## non-crystalline Na₂Si₂O₅, reaction Si-O + H2O → Si-OH + H-O of one molecule with one Si-O bond, reaction at Si in 4-fold O coordination, cleaving a representative 1.63 Å bond to O that is linked to 2 Si and 1 Na at 117° and 122° to the cleaved bond
PBE0-D3(BJ) on r2SCAN+rVV10 geometries results
remark: a learned potential made the glass
calculated Eg (Γ point, unreacted cell without the molecule): 6.00 eV
calculated HOMO–LUMO gap of the reactant-complex cell at Γ: 6.03 eV
calculated Γ-point electronic gap of the cell in the reaction's final state: 5.69 eV

## organosilicate glass (SiCOH) with CH3/Si = 2/3 (Si₂₇C₁₈O₄₅H₅₄ model), reaction Si-O + H2 → Si-H + H-O of one molecule with one Si-O bond, for one 1.64 Å Si–O bond selected for low transition-state energy, attacked Si coordinated by 3 O and 1 C, leaving O by 2 Si, Si–O–Si angle 127°
PBE0-D3(BJ) on r2SCAN+rVV10 geometries results
remark: the glass is a bond-switching model
calculated Eg (Γ point, unreacted cell without the molecule): 7.88 eV
calculated HOMO–LUMO gap of the reactant-complex cell at Γ: 7.95 eV
calculated HOMO–LUMO gap of the transition-state cell at Γ: 7.11 eV
calculated Γ-point electronic gap of the cell in the reaction's final state: 7.83 eV

## non-crystalline Hf₂Si₂O₅N₂, reaction Hf-O + HF → Hf-F + H-O of one molecule with one Hf-O bond, local environment of one bond selected as typical: 2.23 Å long, 3 O and 2 N on the attacked Hf, 1 Si and 2 Hf on the outgoing O, whose other bonds lie at 117° and 129° to it
PBE0-D3(BJ) on r2SCAN+rVV10 geometries results
remark: a learned potential made the glass; the molecule falls apart with no barrier
calculated Γ-point electronic gap of the cell in the reaction's final state: 4.85 eV

## amorphous Ga2O3, reaction Ga-O + H2O → Ga-OH + H-O of one molecule with one Ga-O bond, at one 1.82 Å bond picked as typical, with the attacked Ga bonded to 4 O, and the leaving O to 3 Ga at angles of 119° and 133° to the bond
r2SCAN+rVV10 results
remark: a learned potential made the glass; the attacked bond doesn't fully break
calculated HOMO–LUMO gap of the transition-state cell at Γ: 2.42 eV
calculated Γ-point electronic gap of the cell in the reaction's final state: 2.40 eV

## non-crystalline SiO₂, reaction Si-O + HBr → Si-Br + H-O of one molecule with one Si-O bond, for one 1.63 Å Si–O bond chosen for its low-energy transition state, attacked Si coordinated by 4 O, leaving O by 2 Si, Si–O–Si angle 122°
r2SCAN+rVV10 results
remark: a learned potential made the glass
calculated Eg (Γ point, unreacted cell without the molecule): 6.22 eV
calculated HOMO–LUMO gap of the reactant-complex cell at Γ: 5.65 eV
calculated HOMO–LUMO gap of the transition-state cell at Γ: 5.10 eV
calculated Γ-point electronic gap of the cell in the reaction's final state: 5.64 eV

## non-crystalline AlN, reaction Al-N + HBr → Al-Br + H-N of one molecule with one Al-N bond, one reaction site selected for a low transition state, bond length 1.86 Å, 4 N on the attacked Al, 4 Al on the leaving N, angles to that bond at N of 86°, 107° and 162°
PBE0-D3(BJ) on r2SCAN+rVV10 geometries results
remark: a learned potential made the glass
calculated Eg (Γ point, unreacted cell without the molecule): 4.21 eV

## hydrogenated amorphous silicon carbonitride (SiCN:H) with 39% H (modelled as Si36N22C28H54), reaction Si-H + HF → Si-F + H2 of one molecule with one Si-H bond, at one 1.5 Å bond picked for a low product, with the attacked Si bonded to 1 H, 2 N and 1 C, and the leaving H to 1 Si
PBE0-D3(BJ) on r2SCAN+rVV10 geometries results
remark: the glass is a bond-switching model
calculated Eg (Γ point, unreacted cell without the molecule): 5.49 eV
calculated HOMO–LUMO gap of the reactant-complex cell at Γ: 5.56 eV
calculated HOMO–LUMO gap of the transition-state cell at Γ: 5.54 eV
calculated Γ-point electronic gap of the cell in the reaction's final state: 5.52 eV

## non-crystalline TiO₂, reaction Ti-O + HF → Ti-F + H-O of one molecule with one Ti-O bond, a single typical 2.17 Å bond between the attacked Ti (bound to 6 O) and the leaving O (bound to 3 Ti, angles to the bond 102° and 112°)
PBE0-D3(BJ) on r2SCAN+rVV10 geometries results
remark: a learned potential made the glass; the molecule splits at another bond first; the attacked bond doesn't fully break
calculated Γ-point electronic gap of the cell in the reaction's final state: 4.88 eV

## carbon-bridged OSG (SiCOH) with bridging CH₂:O = 1:3 (model Si₃₂C₁₆O₄₈H₃₂), reaction Si-C + HCl → Si-Cl + H-C of one molecule with one Si-C bond, 1.87 Å bond selected for a low-energy activated complex, first shell of 2 O and 2 C for the attacked Si, 2 H and 2 Si for the leaving C, Si–C–neighbor angles 109°, 110°, 111°
PBE0-D3(BJ) on r2SCAN+rVV10 geometries results
remark: the glass is a bond-switching model
calculated Eg (Γ point, unreacted cell without the molecule): 7.17 eV
calculated HOMO–LUMO gap of the reactant-complex cell at Γ: 7.27 eV
calculated HOMO–LUMO gap of the transition-state cell at Γ: 6.01 eV
calculated Γ-point electronic gap of the cell in the reaction's final state: 7.25 eV

## non-crystalline ZrO₂, reaction Zr-O + NH3 → Zr-NH2 + H-O of one molecule with one Zr-O bond, a single typical 2.02 Å bond between the attacked Zr (bound to 7 O) and the leaving O (bound to 3 Zr, angles to the bond 107° and 145°)
PBE0-D3(BJ) on r2SCAN+rVV10 geometries results
remark: a learned potential made the glass; the attacked bond doesn't fully break
calculated HOMO–LUMO gap of the transition-state cell at Γ: 5.72 eV
calculated Γ-point electronic gap of the cell in the reaction's final state: 5.62 eV

## amorphous SiBCN with 8% H (modelled as Si28B24N54C8H10), reaction Si-C + HF → Si-F + H-C of one molecule with one Si-C bond, at one 1.82 Å bond picked for a low transition state, with the attacked Si bonded to 3 N and 1 C, and the leaving C to 1 B and 2 Si at angles of 106° and 133° to the bond
PBE0-D3(BJ) on r2SCAN+rVV10 geometries results
remark: the glass is a bond-switching model; this glass's gap and easiest reactions may be those of defects
calculated Eg (Γ point, unreacted cell without the molecule): 3.94 eV
calculated HOMO–LUMO gap of the reactant-complex cell at Γ: 4.31 eV

## OSG network (SiCOH) of composition Si₃₀C₁₀O₅₅H₃₀ with a third as many CH3 groups as silicon atoms, reaction Si-O + HF → Si-F + H-O of one molecule with one Si-O bond, for one representative 1.6 Å Si–O bond, attacked Si coordinated by 4 O, leaving O by 2 Si, Si–O–Si angle 164°
r2SCAN+rVV10 results
remark: the glass is a bond-switching model
calculated Eg (Γ point, unreacted cell without the molecule): 6.20 eV
calculated HOMO–LUMO gap of the reactant-complex cell at Γ: 6.31 eV
calculated Γ-point electronic gap of the cell in the reaction's final state: 5.97 eV